Simulation summary

| Formula | Case | Method | Remark | Result |
|---|---|---|---|---|
| gas-phase reaction CH3NC(CH3)NCO → CH3C(N)NCO + CH3 | - | optB88-vdW//PBE0-D3(BJ) | not checked against measurements | reaction enthalpy at 298 K 326.3 kJ/mol |
| gas-phase oxidative addition Rh(MeCp) + SiH2Cl2 → RhH(SiHCl2)(MeCp) | - | ωB97M-V//ωB97X-D3(BJ) | this method missed its lab check on transition metals' reaction enthalpies | enthalpy of reaction at 298 K -209.8 kJ/mol; ΔG_rxn (100 °C, 1 bar) -139.6 kJ/mol; ΔG_rxn (200 °C, 1 bar) -119.9 kJ/mol; ΔG_rxn (300 °C, 1 bar) -100.3 kJ/mol; ΔG_rxn (400 °C, 1 bar) -80.8 kJ/mol |
| gas-phase reaction CH3Cl → CH3 + Cl | - | RPBE//PBE0-D3(BJ) | - | reaction enthalpy at 298 K 331.7 kJ/mol |
| gas-phase reaction In(NEt2)3 + H2S → In(NEt2)2(SH) + HNEt2 | - | ωB97M(2)//PBE0-D3(BJ) | not checked against measurements | reaction enthalpy at 298 K -84.3 kJ/mol |
| the gas-phase reaction GeEt4 + H2O → GeEt3(OH) + C2H6 | - | ωB97M(2)//PBE0-D3(BJ) | not checked against measurements | reaction enthalpy at 298 K -53.6 kJ/mol |
| gas-phase ligand-exchange reaction HfF4 + Al(CH3)2Cl → HfClF3 + Al(CH3)2F | - | r²SCAN-D4//ωB97X-D3(BJ) | not checked against measurements | enthalpy of reaction at 298 K -1.1 kJ/mol |
| the gas-phase reaction Al(CH3CH2CH2CH2)(CH3)2 → Al(CH3)2 + CH3CH2CH2CH2 | - | CCSD(T)//PBE0-D3(BJ) | not checked against measurements | reaction enthalpy at 298 K 329.3 kJ/mol |
| gas-phase abstraction Pt(acac)2 + OH → Pt(CH3C(O)CHC(CH2)O)(acac) + H2O | acac: acetylacetonate | r²SCAN-D4//ωB97X-D3(BJ) | the same calculation in ωB97M-V missed its lab check on transition metals' reaction enthalpies | enthalpy of reaction at 298 K -109.7 kJ/mol |
| gas-phase reaction Nb(NtBu)(OiPr)3 → Nb(NtBu)(OH)(OiPr)2 + propene | - | PBE0-D3(BJ) | not checked against measurements | reaction enthalpy at 298 K 86.2 kJ/mol; ΔS_rxn at 298 K and 1 bar 210 J/(mol K) |
| gas-phase reaction La(NEtMe)3 + NH3 → La(NH2)(NEtMe)2 + HNEtMe | - | ωB97M-V//PBE0-D3(BJ) | not checked against measurements | reaction enthalpy at 298 K -1.2 kJ/mol; ΔG_r at 298 K and 1 bar -11 kJ/mol; ΔG_r at 500 K and 1 bar -19 kJ/mol; ΔG_r at 700 K and 1 bar -28 kJ/mol |
| gas-phase reaction Co(acac)2 → Co(acac) + acac | acac: acetylacetonate | ωB97M(2)//PBE0-D3(BJ) | not checked against measurements | reaction enthalpy at 298 K 424.7 kJ/mol |
| gas-phase reaction SnCl3(NHiPr) → SnCl3(NH2) + propene | - | ωB97M-V//PBE0-D3(BJ) | not checked against measurements | reaction enthalpy at 298 K 72.4 kJ/mol; ΔG_r at 298 K and 1 bar 15 kJ/mol; ΔG_r at 500 K and 1 bar -25 kJ/mol; ΔG_r at 700 K and 1 bar -65 kJ/mol |